Simulation summary

Pt5PdCo2Ni4 (space group No. 44)
functional: r2SCAN meta-GGA
remark: doubtful: the run may have ended in a false, metastable or unconverged electronic or spin state
average distance between Co and its 12 nearest neighbours: 2.651 Å

Ni2Fe2Co2Pd (space group No. 6)
functional: DFT (PBEsol)
average distance between Co and its 12 nearest neighbours: 2.526 Å
average distance between Pd and its 12 nearest neighbours: 2.548 Å

Mo8Co5Ir3 (space group No. 42)
functional: r2SCAN meta-GGA
average distance between Co and its 12 nearest neighbours: 2.666 Å

Ru4Co5Ir3 (space group No. 5)
functional: r2SCAN meta-GGA
average distance between Co and its 12 nearest neighbours: 2.586 Å
average distance between Ir and its 12 nearest neighbours: 2.603 Å

RuCo3Ni3Zn (space group No. 42)
functional: DFT (PBEsol)
average distance between Co and its 12 nearest neighbours: 2.492 Å